Calculated properties

DFT (LDA) predicts that ZnGePAs in R3m has a density of states N(E) averaged over approximately E_F ± 0.2 eV of 0.086 states/eV per atom.
DFT-PBE predicts that a (010)-oriented surface of RhSi in P2_1/c (6.9 Å thick film) has a density of states N(E) averaged over approximately E_F ± 0.2 eV of 0.318 states/eV per atom.
DFT (LDA) predicts that a two-dimensional (2D) nanosheet of SnSTe in Pm (layer count 2) has a density of states N(E) averaged over approximately E_F ± 0.2 eV of 0.339 states/eV per atom.
DFT-PBE gives CoNiSi4 in P4/mmm a density of states N(E) averaged over approximately E_F ± 0.2 eV of 0.179 states/eV per atom.
DFT-PBEsol gives the (100) surface of RuCuAl4 in P21/m (12.4 Å film) a density of states N(E) averaged over approximately E_F ± 0.2 eV of 0.466 states/eV per atom.
DFT-PBEsol predicts that a (11-20)-oriented surface of ThPb in R-3m (8.7 Å thick film) has a density of states N(E) averaged over approximately E_F ± 0.2 eV of 0.871 states/eV per atom.
SCAN gives a (001) film of TiGeSi (about 9 Å thick (on the ordered crystal's own axes)) a density of states N(E) averaged over approximately E_F ± 0.2 eV of 0.745 states/eV per atom.
DFT (LDA) predicts that the (100) surface of ZrTaIr2Si2 in Pmn21 (3.9 Å film) has a density of states N(E) averaged over approximately E_F ± 0.2 eV of 0.672 states/eV per atom.
DFT-PBEsol gives a (110)-oriented surface of B2 CoAl (6.0 Å thick film) a density of states N(E) averaged over approximately E_F ± 0.2 eV of 0.890 states/eV per atom.
DFT (LDA) gives a (10-10)-oriented surface of TaN in P-62m (11.9 Å thick film) a density of states N(E) averaged over approximately E_F ± 0.2 eV of 0.333 states/eV per atom.
DFT-PBEsol predicts that LaPd2Ge2 in I4/mmm has a density of states N(E) averaged over approximately E_F ± 0.2 eV of 0.556 states/eV per atom.
DFT-PBEsol predicts that HfZrC2 in R-3m has a density of states N(E) averaged over approximately E_F ± 0.2 eV of 0.150 states/eV per atom.